Calculated properties

When fcc Ar (Fm-3m) is calculated with r2SCAN+rVV10, the me* is 0.54 m₀. In experiments on it, the electron mass is 0.45 m_e (solid, from Wannier series of methyl iodide impurity, impurity absorption spectra).
We ran PBEsol on tetragonal Cu₂InBS₄ (I4̄) and found that its me* is 0.19 m₀.
When AgRhGeS4 (Imma) is calculated with HSE06, the me* is 0.47 m₀.
We ran rev-vdW-DF2 on trigonal HfSn₄Se₁₀ (P3̄m1) (+1.5% equibiaxial strain in (0001)) (remark: doubtful: the gap is so narrow that the bands may be inverted) and found that its me* is 0.39 m₀.
We ran r2SCAN on trigonal LaYSn₂Sb₂O₁₂ (P31m) and found that its me* is 0.53 m₀.
We ran HSE06+D3(BJ) on monoclinic C₆N₆Se₃ (P2₁/m) and found that its me* is 1.26 m₀.
When triclinic CuAgN₂C₂O₂ (P1̄) (ordered, space group P1̄, 100% unlike pairs) is calculated with LDA, the me* is 1.49 m₀.
When monoclinic benzene (C₆H₆) (+1.5% equibiaxial strain in (001)) is calculated with r2SCAN+D3(BJ)-ATM, the me* is 1.43 m₀.
When cubic KYbBr₃ (Pm3̄m) is calculated with PBEsol, the me* is 0.36 m₀.
When RbKPb2Bi2 (P3m1) is calculated with MGGAC, the me* is 0.39 m₀.
When orthorhombic Cs₄Ca₂Cl₄IBr₃ (Amm2) (-0.5% strain applied along the [010] axis) is calculated with r2SCAN, the me* is 0.38 m₀.
We ran HSE06 on wurtzite CdTe (P63mc) and found that its me* is 0.10 m₀. In the lab, CdTe (phase not stated) shows an electron mass of 0.096 m_e (at Γ).